With HSE06, we obtain for Ta2Mo2O11 [R-3m] a calculated energy gap of 4.06 eV.
With HSE06, we obtain for AuNiTe2 [R-3m] a calculated energy gap of 0.00 eV.
With HSE06, we obtain for ErSm2K3S6 [C2/m] (remark: 4f levels left out) a calculated energy gap of 3.17 eV.
With HSE06, we obtain for PuCaRa2O6 [C2/m] a calculated energy gap of 2.69 eV.
With HSE06, we obtain for Ba2OSe [I-42d] a calculated energy gap of 3.39 eV.
With HSE06, we obtain for K3Br2Cl [P-3m1] a calculated energy gap of 5.78 eV.
With GW (G0W0 from r2SCAN), we obtain for NbCa3N3 [Cmcm] a calculated energy gap of 1.40 eV.
Calculations on Bi2AcRb3S6 [C2/m] with HSE06 yield a calculated energy gap of 3.01 eV.
With HSE06, we obtain for AuBaSbTe3 [P21/m] a calculated energy gap of 0.79 eV.
With HSE06, we obtain for sodium manganese pyrophosphate (Na2MnP2O7) [P-1] a calculated energy gap of 5.27 eV.
With HSE06, we obtain for CePu2Br6 [C2/m] a calculated energy gap of 0.00 eV.
Calculations on Sn2Zn2K3Cs [Pm] with HSE06 yield a calculated energy gap of 0.67 eV.
With HSE06, we obtain for Nd2CaS2F4 [I4/mmm] (remark: 4f levels left out) a calculated energy gap of 2.53 eV.
With r²SCAN, we obtain for Pt2NiCo [Cmmm] a calculated energy gap of 0.00 eV.
Calculations on Y6Se2S3 [R-3m] with HSE06 yield a calculated energy gap of 0.00 eV.
Calculations on barium hafnium sulfide (BaHfS3) [Pnma] with HSE06 yield a calculated energy gap of 1.67 eV.